Simulation summary

crystal; functional; remark; result
amorphous Ge44Te45Se11; r²SCAN+rVV10; "a learned potential made the glass; this method failed its lab check; its conductivities tend to be low"; "100 K thermal conductivity by the Allen-Feldman (AF) method 0.145 W/m·K; 150 K thermal conductivity by the Allen-Feldman (AF) method 0.151 W/m·K; 200 K thermal conductivity by the Allen-Feldman (AF) method 0.154 W/m·K; 250 K thermal conductivity by the Allen-Feldman (AF) method 0.155 W/m·K; 400 K thermal conductivity by the Allen-Feldman (AF) method 0.157 W/m·K; 500 K thermal conductivity by the Allen-Feldman (AF) method 0.157 W/m·K"
amorphous Si70Sr30 oxynitride with 18% N; r²SCAN+rVV10; "a learned potential made the glass; this method failed its lab check; its conductivities tend to be low"; 600 K thermal conductivity by the Allen-Feldman (AF) method 0.859 W/m·K
amorphous 60Al2O3-32ZrO2-8TiO2 (mol%); r²SCAN+rVV10; "a learned potential made the glass; this method failed its lab check; its conductivities tend to be low"; 600 K thermal conductivity by the Allen-Feldman (AF) method 1.54 W/m·K
amorphous Si64Ge36 oxide; r²SCAN+rVV10; "a learned potential made the glass; this method failed its lab check; its conductivities tend to be low"; "100 K thermal conductivity by the Allen-Feldman (AF) method 0.422 W/m·K; 150 K thermal conductivity by the Allen-Feldman (AF) method 0.552 W/m·K; 200 K thermal conductivity by the Allen-Feldman (AF) method 0.634 W/m·K; 250 K thermal conductivity by the Allen-Feldman (AF) method 0.691 W/m·K; 400 K thermal conductivity by the Allen-Feldman (AF) method 0.792 W/m·K; 500 K thermal conductivity by the Allen-Feldman (AF) method 0.829 W/m·K"